DD-PBE0 on HSE06 geometries run on monoclinic HfO2 (space group P21/c), interstitial Ir, charge +2, spin 1/2, about Ci symmetry, nucleus: O with 1 Ir at 2.01 Å and 3 Hf at 2.13 to 2.23 Å, 2.01 Å from the atom with the most spin, mean of 2 alike finished: ¹⁷O isotropic hyperfine coupling constant = -2.22 MHz, anisotropic ¹⁷O hyperfine coupling constant b (A∥ = a + 2b) = -3.58 MHz, eQV_zz/h at the ¹⁷O nucleus = -4.98 MHz, local spin population from Voronoi analysis = 0.017 electrons